DFT results

According to DFT-r2SCAN, In_Al near the a-Al2O3/a-InGaZnO4 interface (5.1 Å into the amorphous Al2O3 from interface 1, at a site bonded to 5 O) (remark: one site in one model; shallow levels aren't counted) has a lowest-formation-energy charge state across the whole amorphous InGaZnO4 band gap of 0.00 e.
According to DFT-HSE06, an O vacancy with added H and OH near the interface of amorphous SiO2 on amorphous InGaZnO4 (model 2) (1.7 Å into the amorphous SiO2 from interface 1) (remark: one site in one model; shallow levels aren't counted; a lower structure may be missing) has a lowest-formation-energy charge state across the whole amorphous InGaZnO4 band gap of 0.00 e.
According to DFT-r2SCAN, H_i point defect near the interface of a-HfO2 on a-InGaZnO4 (1.7 Å into the amorphous HfO2 from interface 1, bonded to 1 O at charge +1, bonded to 1 O at charge -1) (remark: one site in one model; shallow levels aren't counted) has a lowest-formation-energy charge state across the whole amorphous InGaZnO4 band gap of 1 e.